DFT results

[rev-vdW-DF2//r2SCAN+rVV10] TiN (100), bare, reaction MoO2Cl2 → MoO2Cl* + Cl* at a full inhibitor layer of ethanethiol (bound by EtSH → C2H5S* + ½ H2; 5.0 per nm²), surface cell area 1.78 nm² (remark: not checked against measurements; other bonds change too): ΔEr for forming the adsorbed products from the non-interacting reactants = -1.47 eV
[rev-vdW-DF2] cyclopentadienyl (Cp) adlayer on Al/Ir-terminated IrAl(110), supercell area of 1.79 nm²: electron work function at a surface coverage of 2.2 nm⁻² = 4.00 eV, Δq_Bader per adsorbate (mean, negative for electron gain) at 2.2 nm⁻² = -0.55 e, electron work function at a surface coverage of 2.8 nm⁻² = 3.85 eV, Δq_Bader per adsorbate (mean, negative for electron gain) at 2.8 nm⁻² = -0.74 e, electron work function at a surface coverage of 3.9 nm⁻² = 3.87 eV, Δq_Bader per adsorbate (mean, negative for electron gain) at 3.9 nm⁻² = -0.46 e